Ag₂RuBr₆ (R3̄), sheet, 1-layer-thick film by HSE06+D3(BJ) -> IP 7.0 eV
Ni₂PtF₈, (001) film, around 8 Å in thickness, indices relative to the ordered structure's axes, outermost F exchanged for Cl by DFT (r2SCAN) -> IP 7.4 eV
Ba₂Hf₃O₈ (110) surface (C2/m), 5.7 Å thick film by hybrid DFT (HSE06) -> IP 5.8 eV
Rb₂CuCl₂Br₂ (001) surface (Cmce), 3.6 Å thick film by DFT (LDA) -> IP 6.0 eV
RbClF (110) surface (I4/mmm), 8.4 Å thick film by DFT (LDA) -> IP 6.3 eV
Ag4SiSe4 (Cm), (010) surface, 17.6 Å film by DFT (PBEsol) -> IP 5.4 eV
RbK₂H₂F (001) surface (I4/mmm), 8.4 Å thick film by hybrid DFT (HSE06) -> IP 4.7 eV
GeSi₂ (001) surface (I4₁/amd), hydrogen-terminated film, 12.4 Å thick by HSE12s -> IP 5.2 eV